crystal & space group & system & theory & remark & result \\
\hline
HfN & P63/mmc, hexagonal & uniaxial [0001] strain of +1.2% & PET-OMAD-S (machine-learned potential) & - & strain-induced change in total energy 1.964 meV atom⁻¹; σ_uniaxial (tensile > 0) 4.569 GPa \\
ReMo2S5Se & - & 2D sheet, -2% uniaxial strain along the shortest lattice vector & PET-MAD-S 1.6 (machine-learned potential) & - & strain-induced change in total energy 3.701 meV atom⁻¹; uniaxial stress (tension positive) -2.089 N/m \\
ordered ZnGa0.5In1.5O4 & R-3m, rhombohedral & ε_biax = -1.2% in the (0001) plane & PET-OMat-S (machine-learned potential) & - & strain-induced change in total energy 3.096 meV atom⁻¹; mean biaxial stress (tension positive) -3.349 GPa \\
wurtzite MgO & P63mc & +2.4% uniaxial strain along [0001] & r²SCAN & - & strain-induced change in total energy 1.538 meV atom⁻¹; σ_uniaxial (tensile > 0) 1.967 GPa \\
cristobalite-like GeSe2 & I-42d, tetragonal & uniaxial [100] strain of -0.8% & HSE & doubtful: it includes the strain energy of another functional's geometry & strain-induced change in total energy 0.967 meV atom⁻¹ \\
VTiO4 & Pc, monoclinic & biaxially strained by +3% in the (010) plane, cell otherwise fixed & PET-OMat-S (machine-learned potential) & - & strain-induced change in total energy 22.01 meV atom⁻¹; mean biaxial stress (tension positive) 10.25 GPa \\
rock-salt GaN & Fm-3m & -4.5% biaxial strain in the (001) plane, other dimensions held & SevenNet-0+D3(BJ) (machine-learned potential) & - & strain-induced change in total energy 78.01 meV atom⁻¹; mean biaxial stress (tension positive) -30.58 GPa \\
V2STe2 & P3m1, trigonal & ε_biax = -2.4% in the (0001) plane & MACE-MPA-0 (machine-learned potential) & - & strain-induced change in total energy 9.630 meV atom⁻¹; mean biaxial stress (tension positive) -2.726 GPa \\
Ta2CS & Amm2, orthorhombic & ε_biax = +0.8% in the (001) plane & GGA-PBEsol & - & strain-induced change in total energy 1.106 meV atom⁻¹; mean biaxial stress (tension positive) 1.605 GPa \\
ordered Na0.5Li0.5AsSe2 & Cm, monoclinic & uniaxially strained by +2% along [010], zero transverse strain & GGA-PBEsol & - & strain-induced change in total energy 2.407 meV atom⁻¹; σ_uniaxial (tensile > 0) 1.826 GPa \\
Ga6P5As & P3m1, trigonal & ε_biax = +1% in the (0001) plane & GGA-PBE & - & strain-induced change in total energy 2.300 meV atom⁻¹; mean biaxial stress (tension positive) 1.714 GPa \\
GaInS3 & R-3, rhombohedral & uniaxially strained by +1.5% along [0001], zero transverse strain & GGA-PBE & - & strain-induced change in total energy 1.758 meV atom⁻¹; σ_uniaxial (tensile > 0) 1.796 GPa \\
In2GaAlSb4 & Pmm2 & +1% uniaxial strain along [010] & MACE-MPA-0 (machine-learned potential) & - & strain-induced change in total energy 0.568 meV atom⁻¹; σ_uniaxial (tensile > 0) 0.551 GPa \\
W2MoN3 & Amm2 & -3% biaxial strain in the (010) plane & MACE-MPA-0 (machine-learned potential) & - & strain-induced change in total energy 49.66 meV atom⁻¹; mean biaxial stress (tension positive) -28.13 GPa \\
AlGa2As3 & P3m1, trigonal & uniaxial [11-20] strain of +2% & DFT-LDA & - & strain-induced change in total energy 3.083 meV atom⁻¹; σ_uniaxial (tensile > 0) 2.169 GPa \\
β-HGaO2 & - & ε_biax = +1% in the (001) plane & r²SCAN & - & strain-induced change in total energy 1.629 meV atom⁻¹; mean biaxial stress (tension positive) 3.226 GPa \\
Cu2InGaO4 & P-3m1 & +1.12% shear strain between [1-100] and [0001] & SevenNet-l3i5 (machine-learned potential) & - & strain-induced change in total energy 0.134 meV atom⁻¹; shear stress 0.299 GPa \\
AgPtRu2 & P3m1, trigonal & ε_biax = -3% in the (0001) plane & GGA-PBEsol & doubtful & strain-induced change in total energy 49.78 meV atom⁻¹ \\
Cu2CdTiS4 & I-42m & -0.75% biaxial strain in the (110) plane & GGA-PBEsol & - & strain-induced change in total energy 0.732 meV atom⁻¹; mean biaxial stress (tension positive) -0.803 GPa \\
VTi3C2N2 & Cm, monoclinic & ε_biax = -3.6% in the (001) plane & GFN1-xTB (tight binding) & - & strain-induced change in total energy 33.47 meV atom⁻¹; mean biaxial stress (tension positive) -17.70 GPa \\
InGa5N6 & Cm & +2% biaxial strain in the (001) plane & PET-OMat-S (machine-learned potential) & - & strain-induced change in total energy 8.935 meV atom⁻¹; mean biaxial stress (tension positive) 5.658 GPa \\
ordered W0.25Mo0.75SeTe & Pm, monoclinic & ε_biax = +0.75% in the (001) plane & rev-vdW-DF2 & - & strain-induced change in total energy 1.322 meV atom⁻¹; mean biaxial stress (tension positive) 1.300 GPa \\
Al2CuAg & P2/m, monoclinic & ε_biax = -1.2% in the (001) plane & EAM (force field) & doubtful: it relaxed to a cell whose proportions differ from the given one's by over 8% & strain-induced change in total energy 3.016 meV atom⁻¹; mean biaxial stress (tension positive) -2.634 GPa \\
SnSi4Ge5 & Cm & +3.6% biaxial strain in the (010) plane & GGA-PBE & - & strain-induced change in total energy 27.07 meV atom⁻¹; mean biaxial stress (tension positive) 4.843 GPa \\